Experimentally, LaP (Fm-3m) has a formation enthalpy of -72.2 kcal/mol (NaCl type). According to SCAN, rock-salt LaP (Fm-3m) has a formation energy of -1.80 eV/atom.